Simulation summary

Crystal & Symmetry & Case & Functional & Remark & Result \\
\hline
reaction [Sc(HO₂)(H₂O)₅]²⁺ + HO₂⁻ ⇌ [Sc(HO₂)₂(H₂O)₄]⁺ + H₂O in aqueous solution & - & ligand, in any protonation state: peroxide & r2SCAN-D4/SMD//B3LYP-D4 with 12 explicit outer waters & the same calculation in ωB97M-V/SMD missed its lab check; the method's mean absolute error on like measurements is 1.9 log units & log10 of the association constant at 25 °C 7.1 \\
gaseous P(OMe) & - & name: methoxophosphorus & CCSD(T)//ωB97X-D3(BJ) & not checked against measurements & vertical ionization energy 8.23 eV; AIE 7.92 eV; E(neutral) − E(anion) with both at the neutral equilibrium geometry 0.53 eV; electron affinity (adiabatic) 0.66 eV; vertical detachment energy (VDE) of the anion 0.74 eV \\
β-Ga2O3 & C2/m & interstitial Ga, net spin 1 μB at charge +2 and 0 μB at charge +1 & HISS & one charge is never the lowest (negative U); this method missed its lab check & charge-state transition level (2+/+) referenced to the VBM 4.24 eV; charge-state transition level (2+/+) under the CBM 1.15 eV \\
Si(111) with top-site H termination (one H per top Si atom) and 0.9 F per nm² substituted for H & - & reaction H(surface) + 1/2 F2(g) → F(surface) + 1/2 H2(g), surface unit cell of 1.15 nm² & HSE06//r2SCAN+rVV10 & r2SCAN+rVV10 missed its lab check on metals & cumulative average reaction energy up to this coverage, starting from zero -3.73 eV \\